crystal, space group, theory, remark, total magnetic moment per atom [μ_B/atom]
B2 RhGa, Pm-3m, r2SCAN+rVV10, -, 0.0
RuSr2IO6, "R-3, No. 148", r2SCAN, -, 0.0
SiS2, "P4_2/nmc, No. 137", r2SCAN+rVV10, -, 0.0
CoGe, P21/c, r2SCAN, -, 0.0
HgCuAgSiS4, "I-4, No. 82", r2SCAN, -, 0.0
SnRuTeO7, C2, r2SCAN+rVV10, -, 0.0
In4NiC2, "P-3, No. 147", r2SCAN, -, 0.0
Ba2Sm2Zn2MnFeO10, P-4m2, r2SCAN, 4f moments left out, 0.0
TiHf3N5, "Cmc2_1, No. 36", r2SCAN, -, 0.0
Ca5Te4Se, "I4/m, No. 87", SCAN, -, 0.0
Ru3Ta2, "P2/m, No. 10", r2SCAN, -, 0.0
WCr2N3, "P6_3/mmc, No. 194", r2SCAN, -, 0.0